DFT results

| crystal | case | theory | remark | isotropic component of the ¹⁷O hyperfine tensor [MHz] | smallest-magnitude ¹⁷O A-tensor principal component [MHz] | ¹⁷O HFC tensor principal value of intermediate magnitude [MHz] | largest-magnitude ¹⁷O A-tensor principal component [MHz] |
|---|---|---|---|---|---|---|---|
| low-density non-crystalline InGaZnO4 (mass density 5.24 g/cm³) | O atom (neighbours Ga at 1.89 Å (which has 3 O), Zn at 1.97 Å (4 O), In at 2.04 Å (5 O); 3.16 Å from the defect) at an O vacancy (charge +1; the missing O was bonded to 2 Ga and 1 Zn; nearest metals Zn at 1.8 Å, Ga at 1.8 Å, Ga at 2.8 Å, Ga at 3.7 Å and In at 3.9 Å) | r2SCAN meta-GGA | not checked against measurements; a learned potential made the glass; this form is never the stable one in HSE06 | -38.4 | -26.6 | -27.2 | -61.3 |